La2NiSnO6 [P4/mmm] was studied in LDA (remark: doubtful: it includes the strain energy of another functional's geometry), where its formation energy equals -2.49 eV per atom. Within PET-MAD-S 1.6 (machine-learned potential), CsGeClI2 [Pmm2] is found to have a formation energy of -1.23 eV per atom. Within SevenNet-0 (machine-learned potential), SnPb4Ge5 [I-4m2] is found to have a formation energy of 0.23 eV per atom. Within GGA-PBEsol, BaNi2GeAs [C2/m] (C2/m order with 44% unlike pairs) is found to have a formation energy of -0.58 eV per atom. Within PET-OMat-S (machine-learned potential), Ga2InN3 [I4/mmm] is found to have a formation energy of 0.13 eV per atom. Within PBE+U, Sr3MnV2O9 [P1] is found to have a formation energy of -2.75 eV per atom. Within PET-OMAD-S (machine-learned potential), InAlSb2 [R3m] is found to have a formation energy of -0.08 eV per atom. PdCu4Al4Sn [Cm] was studied in PET-OMat-S (machine-learned potential), where its formation energy equals -0.27 eV per atom. Within GGA-PBEsol, ZnSnO3 [C2/m] is found to have a formation energy of -1.60 eV per atom. BaSrTiO4 [I4mm] was studied in MACE-MPA-0 (machine-learned potential), where its formation energy equals -3.13 eV per atom. In experiments on BaSrTiO4 (phase not stated), the formation enthalpy is -2276.1 kJ/mol. MoSSe [P-3m1] was studied in SCAN (remark: doubtful: it includes the strain energy of another functional's geometry), where its formation energy equals -0.80 eV per atom. TaSbO5 [Cmcm] was studied in SevenNet-0 (machine-learned potential), where its formation energy equals -1.96 eV per atom. Within WC, HfZr2Se6 [P-3m1] (remark: doubtful: it includes the strain energy of another functional's geometry) is found to have a formation energy of -1.07 eV per atom. Within GGA-PBEsol, LiAlBiNbO6 [Pm] is found to have a formation energy of -2.40 eV per atom. Within PET-MAD-S 1.6+D3(BJ) (machine-learned potential), Al5Sb4As [I-4] is found to have a formation energy of -0.29 eV per atom. Sr2RuNbO6 [P4/mmm] was studied in GGA-PBEsol, where its formation energy equals -2.51 eV per atom. Within PBE+U, MnVAlO4 [Imma] is found to have a formation energy of -2.73 eV per atom. strontium lanthanum aluminate [I4mm] was studied in PW91 (remark: doubtful: it includes the strain energy of another functional's geometry), where its formation energy equals -3.18 eV per atom. TiCd [P4/nmm] was studied in LDA (remark: doubtful: it includes the strain energy of another functional's geometry), where its formation energy equals -0.06 eV per atom. Within PBE+U, EuNbF7 [P21/m] is found to have a formation energy of -3.69 eV per atom. In5PBiSb3 [R3m] was studied in PET-MAD-S 1.6 (machine-learned potential), where its formation energy equals -0.19 eV per atom. α-Ga4GeO8 [C2/m] was studied in GGA-PBE, where its formation energy equals -1.80 eV per atom. TiWCu4 [F-43m] was studied in GGA-PBE, where its formation energy equals 0.20 eV per atom. In3GaSb4 [P-43m] was studied in PET-OMat-S (machine-learned potential), where its formation energy equals -0.11 eV per atom.